Simulation summary

Formula	Space group	Method	Remark	Magnetization M [μB/atom]
LaNdRhIrO6	Cm, No. 8	r2SCAN	4f moments left out	0.00
GdLu3O6	Ibca, No. 73	r2SCAN	the magnetic order is undecided	0.70
Sr2Bi2ZnTi3O12	Cm, No. 8	r2SCAN	-	0.00
NbV2O7	Pa-3, No. 205	r2SCAN	the magnetic order is undecided	0.08
YInO3 (yttrium indium oxide)	R-3, No. 148	HSE06+D3	-	0.00
GeClF	P213, No. 198	r2SCAN	-	0.00
Hg2CdZnSeS3	P21, No. 4	r2SCAN+rVV10	-	0.00
Li3Pd4Al	Im-3m, No. 229	PBEsol	-	0.00
wadsleyite (Mg2SiO4)	Imma	r2SCAN	-	0.00
BiTaTeO6	Pna21	r2SCAN	-	0.00
Ca9Pd	Pnma, No. 62	r2SCAN	the magnetic order is undecided	0.01
tetragonal tantalum metal	P42/mnm, No. 136	r2SCAN	-	0.00
Ga2SbP	I-42d	r2SCAN	-	0.00
Sr3LuBi3	P213, No. 198	r2SCAN+rVV10	-	0.00
Sc3AlB	Pm-3m, No. 221	r2SCAN	-	0.00
LiLuMo2O8	I-4, No. 82	HSE06	-	0.00
TlGa5Te8	I-4m2, No. 119	r2SCAN+rVV10	-	0.00
Zr3GeC	Cmcm, No. 63	r2SCAN	-	0.00
Cu3Au3Ta2Se8	C222	HSE06	-	0.00
K10Ge(PO4)4	P1, No. 1	r2SCAN	-	0.00
ScPtSn	F-43m, No. 216	r2SCAN	-	0.00
ScOs2Ga	Fm-3m	r2SCAN	-	0.00
trigonal barium disilicide	P-3m1, No. 164	r2SCAN+rVV10	-	0.00
trirutile-type magnesium tantalate	-	r2SCAN	-	0.00